DFT results

MgHgSe2 [I-42d] was studied in hybrid DFT (HSE06), where its theoretical widest DOS gap near the Fermi level EF equals 1.702 eV and its theoretical occupied-unoccupied gap equals 1.702 eV.

Within DFT (LDA), a neutral In-on-Pd antisite defect (In_Pd) (site 3 of 5) in tetragonal ZrPd14In [No. 123] (calculated in a cell of 32 atoms) is found to have a D(E) averaged from about 0.4 eV below to about 0.4 eV above EF of 0.963 states/eV per atom.

A Pb substitutional on Li (Pb_Li) in monoclinic LiBaBO3 [No. 14] (1/4 substitution) was studied in TASK, where its net μ_spin per cell equals 0.999 μ_B and its maximum local spin moment equals 0.296 μ_B.

orthorhombic NaLiY2F8 [No. 63] was studied in hybrid DFT (HSE06), where its theoretical widest DOS gap near the Fermi level EF equals 9.572 eV and its theoretical occupied-unoccupied gap equals 9.572 eV.

Within vdW-DF-C09, a neutral Zr-on-Pd antisite defect (Zr_Pd) in cubic ZrIrPdAl [No. 216] (calculated in a cell of 32 atoms) is found to have a D(E) averaged from about 0.4 eV below to about 0.4 eV above EF of 0.607 states/eV per atom.

Al substituting for Si (site 2 of 3) in Si7CGe6 [R3] (1 in 14) was studied in DFT (LDA) (remark: doubtful: it includes the strain energy of another functional's geometry), where its ΔE_sub equals 0.19 eV.

A thin (101)-oriented layer of Sc2Sb (film thickness ~7 Å) was studied in v2-sregTM, where its D(E) averaged from about 0.2 eV below to about 0.2 eV above EF equals 1.216 states/eV per atom.

Within rVV10, a free-standing 2D crystal of monoclinic PtSSe [No. 8] (2 monolayers) is found to have an energy of cleavage of 0.52 J m⁻².

rhombohedral rubidium oxide (Rb2O) [No. 166] was studied in hybrid DFT (HSE06), where its theoretical widest DOS gap near the Fermi level EF equals 1.232 eV and its theoretical occupied-unoccupied gap equals 1.232 eV.

cubic Ir3Rh [No. 221] was studied in MS1, where its D(E) averaged from about 0.2 eV below to about 0.2 eV above EF equals 0.974 states/eV per atom.

A neutral vacancy on the Ga sublattice (V_Ga) (site 2 of 3) in monoclinic Ga3AlNAs3 [No. 6] (calculated in a cell of 32 atoms) was studied in r2SCANh (remark: doubtful: the moment doesn't fit the electron count, so bands are partly filled on this k-mesh), where its net μ_spin per cell equals 0.750 μ_B and its maximum local spin moment equals 0.174 μ_B.

Within HSE06+D3, monoclinic La4H8Br3Cl [No. 6] is found to have a volumetric mass density of 4.724 g/cm3, an average nearest-neighbor distance ⟨dNN⟩ of 2.510 Å, a lattice parameter a of 6.947 Å, a b-axis lattice constant of 4.013 Å, a unit-cell parameter c of 10.82 Å and a conventional unit cell angle β of 102.3 °.

A neutral Al vacancy (site 1 of 2) in In2AlN3 [P3m1] (36-atom cell) was studied in DFT (r2SCAN), where its mean outward NN displacement Δr around the defect equals 0.560 Å and its maximum displacement of a host atom from its unrelaxed position equals 0.627 Å.

cubic Mn8Co3NiAl4 [No. 215] was studied in PET-OMat-S (machine-learned potential), where its elastic-constant Debye temperature TD equals 532.2 K.

Within DFT (r2SCAN), the (101) face of tetragonal actinium oxybromide (AcOBr) [No. 129] (11.1 Å thin film) is found to have a surface energy γ of 0.84 J m⁻².

Within BEEF-vdW, a Cd substitutional on Zn (Cd_Zn) (site 2 of 3) in orthorhombic Y2AgZn4Al3 [No. 21] (1/12 substitution) (remark: doubtful: it includes the strain energy of another functional's geometry) is found to have a ΔE_sub of 0.50 eV.